{"compound": "adsorbed Al monomer on compressively strained Au(111) (1.5%, biaxial)", "method": "r2SCAN+rVV10", "remark": "not checked against measurements", "lowest-barrier direction's hop activation energy [eV]": 0.109, "activation energy for adatom exchange with a surface atom [eV]": 0.252}
{"compound": "single Al atom adsorbed on monolayer 1T-SnS2", "method": "HSE06//r2SCAN+rVV10", "remark": "the same calculation in r2SCAN+rVV10 missed its lab check on barriers; the program warned about an electronic state; may depend on the cell and k-mesh", "lowest-barrier direction's hop activation energy [eV]": 1.551}
{"compound": "adsorbed Mn monomer on compressively strained Pt(111) (1.5%, biaxial)", "method": "RPBE", "remark": "not checked against measurements", "lowest-barrier direction's hop activation energy [eV]": 0.137}
{"compound": "a single Co adatom on Cu(111) with Ti in a quarter of its top layer", "method": "r2SCAN+rVV10", "remark": "not checked against measurements; the adatom is metastable, as it's lower once it enters or rearranges the surface; functionals disagree on its spin; the added element's arrangement is assumed", "lowest-barrier direction's hop activation energy [eV]": 0.187, "activation energy for adatom exchange with a surface atom [eV]": 0.656}